Q: What does r²SCAN give for Mn3Al10 (P63/mmc)?
A: The mean coefficient of linear thermal expansion at 100 K is 6.6 ×10⁻⁶ K⁻¹, the mean coefficient of linear thermal expansion at 200 K is 12.0 ×10⁻⁶ K⁻¹, the mean coefficient of linear thermal expansion at 300 K is 13.7 ×10⁻⁶ K⁻¹, the mean coefficient of linear thermal expansion at 400 K is 14.5 ×10⁻⁶ K⁻¹, the mean coefficient of linear thermal expansion at 500 K is 14.8 ×10⁻⁶ K⁻¹ and the mean coefficient of linear thermal expansion at 700 K is 15.2 ×10⁻⁶ K⁻¹.

Q: What does r²SCAN give for Ni2MnGa (I4/mmm)?
A: The mean coefficient of linear thermal expansion at 100 K is 7.3 ×10⁻⁶ K⁻¹, the mean coefficient of linear thermal expansion at 200 K is 11.2 ×10⁻⁶ K⁻¹, the mean coefficient of linear thermal expansion at 300 K is 12.3 ×10⁻⁶ K⁻¹, the mean coefficient of linear thermal expansion at 400 K is 12.7 ×10⁻⁶ K⁻¹, the mean coefficient of linear thermal expansion at 500 K is 12.9 ×10⁻⁶ K⁻¹ and the mean coefficient of linear thermal expansion at 700 K is 13.1 ×10⁻⁶ K⁻¹.

In experiments on HfMo2O8 (trigonal, P-31c), the linear thermal expansion coefficient is -3.1 10⁻⁶/K (along a, 298 to 473 K).
Task: estimate the r²SCAN result for β-hafnium molybdate.
Answer: mean coefficient of linear thermal expansion at 100 K 2.7 ×10⁻⁶ K⁻¹, mean coefficient of linear thermal expansion at 200 K 5.0 ×10⁻⁶ K⁻¹, mean coefficient of linear thermal expansion at 300 K 6.2 ×10⁻⁶ K⁻¹, mean coefficient of linear thermal expansion at 400 K 6.8 ×10⁻⁶ K⁻¹, mean coefficient of linear thermal expansion at 500 K 7.2 ×10⁻⁶ K⁻¹ and mean coefficient of linear thermal expansion at 700 K 7.5 ×10⁻⁶ K⁻¹

Task: estimate the r²SCAN+rVV10 result for trigonal MoSeS (molybdenum sulfoselenide) (P-3m1).
Answer: mean coefficient of linear thermal expansion at 1000 K 7.6 ×10⁻⁶ K⁻¹ and mean coefficient of linear thermal expansion at 1300 K 7.7 ×10⁻⁶ K⁻¹

Measurements on Ga (Cmce) find a linear thermal expansion coefficient of 18.3 10⁻⁶/K (solid, below melting point).
Task: estimate the r²SCAN result for orthorhombic Ga (elemental gallium) (Cmce).
Answer: mean coefficient of linear thermal expansion at 100 K 13.8 ×10⁻⁶ K⁻¹, mean coefficient of linear thermal expansion at 200 K 17.5 ×10⁻⁶ K⁻¹, mean coefficient of linear thermal expansion at 300 K 18.4 ×10⁻⁶ K⁻¹, mean coefficient of linear thermal expansion at 400 K 18.8 ×10⁻⁶ K⁻¹ and mean coefficient of linear thermal expansion at 500 K 19.0 ×10⁻⁶ K⁻¹

Task: estimate the r²SCAN+rVV10 result for InGaAs2 (I-42d).
Answer: mean coefficient of linear thermal expansion at 100 K 2.7 ×10⁻⁶ K⁻¹, mean coefficient of linear thermal expansion at 200 K 5.1 ×10⁻⁶ K⁻¹, mean coefficient of linear thermal expansion at 300 K 5.8 ×10⁻⁶ K⁻¹, mean coefficient of linear thermal expansion at 400 K 6.1 ×10⁻⁶ K⁻¹, mean coefficient of linear thermal expansion at 500 K 6.2 ×10⁻⁶ K⁻¹ and mean coefficient of linear thermal expansion at 700 K 6.4 ×10⁻⁶ K⁻¹

Task: estimate the r²SCAN result for cubic ZrTi3N4 (Pm-3m).
Answer: mean coefficient of linear thermal expansion at 1000 K 10.8 ×10⁻⁶ K⁻¹ and mean coefficient of linear thermal expansion at 1300 K 10.9 ×10⁻⁶ K⁻¹

Task: estimate the r²SCAN result for purple plague (gold dialuminide) (Fm-3m).
Answer: mean coefficient of linear thermal expansion at 100 K 5.4 ×10⁻⁶ K⁻¹, mean coefficient of linear thermal expansion at 200 K 9.1 ×10⁻⁶ K⁻¹, mean coefficient of linear thermal expansion at 300 K 10.2 ×10⁻⁶ K⁻¹, mean coefficient of linear thermal expansion at 400 K 10.7 ×10⁻⁶ K⁻¹, mean coefficient of linear thermal expansion at 500 K 10.9 ×10⁻⁶ K⁻¹ and mean coefficient of linear thermal expansion at 700 K 11.1 ×10⁻⁶ K⁻¹

Task: estimate the r²SCAN result for C-type lutetium sesquioxide.
Answer: mean coefficient of linear thermal expansion at 1000 K 7.7 ×10⁻⁶ K⁻¹ and mean coefficient of linear thermal expansion at 1300 K 7.7 ×10⁻⁶ K⁻¹

Task: estimate the r²SCAN result for hexagonal ZrMoP (P-62m).
Answer: mean coefficient of linear thermal expansion at 1000 K 7.7 ×10⁻⁶ K⁻¹ and mean coefficient of linear thermal expansion at 1300 K 7.7 ×10⁻⁶ K⁻¹

Task: estimate the r²SCAN result for BaZn2Si2 (I4/mmm).
Answer: mean coefficient of linear thermal expansion at 100 K 10.4 ×10⁻⁶ K⁻¹, mean coefficient of linear thermal expansion at 200 K 14.3 ×10⁻⁶ K⁻¹, mean coefficient of linear thermal expansion at 300 K 15.4 ×10⁻⁶ K⁻¹, mean coefficient of linear thermal expansion at 400 K 15.8 ×10⁻⁶ K⁻¹, mean coefficient of linear thermal expansion at 500 K 16.1 ×10⁻⁶ K⁻¹ and mean coefficient of linear thermal expansion at 700 K 16.3 ×10⁻⁶ K⁻¹

Q: What does r²SCAN+rVV10 give for cubic Ga3AlSb4 (P-43m)?
A: The mean coefficient of linear thermal expansion at 1000 K is 6.6 ×10⁻⁶ K⁻¹ and the mean coefficient of linear thermal expansion at 1300 K is 6.6 ×10⁻⁶ K⁻¹.

Task: estimate the r²SCAN+rVV10 result for hexagonal BaAgAs (P63/mmc).
Answer: mean coefficient of linear thermal expansion at 1000 K 14.7 ×10⁻⁶ K⁻¹

Q: What does r²SCAN give for Ti3TaC4 (Pm-3m)?
A: The mean coefficient of linear thermal expansion at 100 K is 1.8 ×10⁻⁶ K⁻¹, the mean coefficient of linear thermal expansion at 200 K is 4.2 ×10⁻⁶ K⁻¹, the mean coefficient of linear thermal expansion at 300 K is 5.6 ×10⁻⁶ K⁻¹, the mean coefficient of linear thermal expansion at 400 K is 6.4 ×10⁻⁶ K⁻¹, the mean coefficient of linear thermal expansion at 500 K is 6.8 ×10⁻⁶ K⁻¹ and the mean coefficient of linear thermal expansion at 700 K is 7.2 ×10⁻⁶ K⁻¹.

Task: estimate the r²SCAN result for rock-salt YN (Fm-3m).
Answer: mean coefficient of linear thermal expansion at 1000 K 9.7 ×10⁻⁶ K⁻¹ and mean coefficient of linear thermal expansion at 1300 K 9.8 ×10⁻⁶ K⁻¹

Q: What does r²SCAN give for damiaoite (PtIn2)?
A: The mean coefficient of linear thermal expansion at 1000 K is 12.1 ×10⁻⁶ K⁻¹ and the mean coefficient of linear thermal expansion at 1300 K is 12.2 ×10⁻⁶ K⁻¹.

Task: estimate the r²SCAN result for Heusler Ru2TiSi.
Answer: mean coefficient of linear thermal expansion at 100 K 2.9 ×10⁻⁶ K⁻¹, mean coefficient of linear thermal expansion at 200 K 5.6 ×10⁻⁶ K⁻¹, mean coefficient of linear thermal expansion at 300 K 6.5 ×10⁻⁶ K⁻¹, mean coefficient of linear thermal expansion at 400 K 6.9 ×10⁻⁶ K⁻¹, mean coefficient of linear thermal expansion at 500 K 7.0 ×10⁻⁶ K⁻¹ and mean coefficient of linear thermal expansion at 700 K 7.2 ×10⁻⁶ K⁻¹

Q: What does r²SCAN+U give for orthorhombic chromium(III) vanadate?
A: The mean coefficient of linear thermal expansion at 100 K is 0.9 ×10⁻⁶ K⁻¹, the mean coefficient of linear thermal expansion at 200 K is 3.1 ×10⁻⁶ K⁻¹, the mean coefficient of linear thermal expansion at 300 K is 4.5 ×10⁻⁶ K⁻¹, the mean coefficient of linear thermal expansion at 400 K is 5.3 ×10⁻⁶ K⁻¹, the mean coefficient of linear thermal expansion at 500 K is 5.7 ×10⁻⁶ K⁻¹ and the mean coefficient of linear thermal expansion at 700 K is 6.2 ×10⁻⁶ K⁻¹.

Q: What does r²SCAN give for 3R-copper(I) gallium oxide?
A: The mean coefficient of linear thermal expansion at 1000 K is 8.9 ×10⁻⁶ K⁻¹ and the mean coefficient of linear thermal expansion at 1300 K is 9.1 ×10⁻⁶ K⁻¹.

Experiment gives LiTaO3 (R3c) a linear thermal expansion coefficient of 16.2 10⁻⁶/K (along a, 298 K, linear term of fit about 25 C, sample with Curie temperature 601 C).
Q: What does r²SCAN give for ferroelectric lithium metatantalate?
A: The mean coefficient of linear thermal expansion at 100 K is 3.5 ×10⁻⁶ K⁻¹, the mean coefficient of linear thermal expansion at 200 K is 8.9 ×10⁻⁶ K⁻¹, the mean coefficient of linear thermal expansion at 300 K is 11.3 ×10⁻⁶ K⁻¹, the mean coefficient of linear thermal expansion at 400 K is 12.5 ×10⁻⁶ K⁻¹, the mean coefficient of linear thermal expansion at 500 K is 13.1 ×10⁻⁶ K⁻¹ and the mean coefficient of linear thermal expansion at 700 K is 13.7 ×10⁻⁶ K⁻¹.

Q: What does r²SCAN give for cotunnite hafnium(IV) oxide (Pnma)?
A: The mean coefficient of linear thermal expansion at 1000 K is 10.2 ×10⁻⁶ K⁻¹.

Q: What does r²SCAN give for hexagonal W2N (ditungsten nitride) (P63/mmc)?
A: The mean coefficient of linear thermal expansion at 100 K is 2.4 ×10⁻⁶ K⁻¹, the mean coefficient of linear thermal expansion at 200 K is 4.0 ×10⁻⁶ K⁻¹, the mean coefficient of linear thermal expansion at 300 K is 4.7 ×10⁻⁶ K⁻¹, the mean coefficient of linear thermal expansion at 400 K is 5.1 ×10⁻⁶ K⁻¹, the mean coefficient of linear thermal expansion at 500 K is 5.3 ×10⁻⁶ K⁻¹ and the mean coefficient of linear thermal expansion at 700 K is 5.5 ×10⁻⁶ K⁻¹.

In experiments on HfN (Fm-3m), the linear thermal expansion coefficient is 6.9 10⁻⁶/K (293 to 1373 K, porosity 3.1%).
Task: estimate the r²SCAN result for rock-salt HfN (Fm-3m).
Answer: mean coefficient of linear thermal expansion at 100 K 3.5 ×10⁻⁶ K⁻¹, mean coefficient of linear thermal expansion at 200 K 5.6 ×10⁻⁶ K⁻¹, mean coefficient of linear thermal expansion at 300 K 6.9 ×10⁻⁶ K⁻¹, mean coefficient of linear thermal expansion at 400 K 7.5 ×10⁻⁶ K⁻¹, mean coefficient of linear thermal expansion at 500 K 7.9 ×10⁻⁶ K⁻¹ and mean coefficient of linear thermal expansion at 700 K 8.2 ×10⁻⁶ K⁻¹

Q: What does r²SCAN give for cubic Ti7TaC8 (Fm-3m)?
A: The mean coefficient of linear thermal expansion at 100 K is 1.7 ×10⁻⁶ K⁻¹, the mean coefficient of linear thermal expansion at 200 K is 4.3 ×10⁻⁶ K⁻¹, the mean coefficient of linear thermal expansion at 300 K is 5.9 ×10⁻⁶ K⁻¹, the mean coefficient of linear thermal expansion at 400 K is 6.7 ×10⁻⁶ K⁻¹, the mean coefficient of linear thermal expansion at 500 K is 7.2 ×10⁻⁶ K⁻¹ and the mean coefficient of linear thermal expansion at 700 K is 7.6 ×10⁻⁶ K⁻¹.